Simulation summary

Calculations on W_Ga + H near the interface of amorphous Al2O3 on amorphous InGaZnO4 (distance from interface 2 into the amorphous InGaZnO4: 2.6 Å) with DFT (r2SCAN) (remark: one site in one model; includes a wider rearrangement of the stack; an unsure charge correction; its depth differs with its charge; not checked against measurements) yield a binding energy versus interstitial H 4.7 Å into amorphous InGaZnO4, positive if bound, p-type limit with EF at the a-InGaZnO4 VBM of -0.10 eV, an E_bind (> 0 if bound) relative to interstitial H 4.7 Å into amorphous InGaZnO4, EF at mid-gap (a-InGaZnO4) of -0.10 eV and an Eb (positive if bound) vs. interstitial H 4.7 Å into amorphous InGaZnO4, EF at the conduction band minimum of amorphous InGaZnO4 of -0.10 eV.